ZnZrNb2O8 (space group P2), Zr on Zn's site by hybrid DFT (HSE06) (remark: further charges may be stable) -> (2+/+) level relative to the valence band maximum 4.02 eV, (2+/+) level's depth below the conduction band minimum 0.84 eV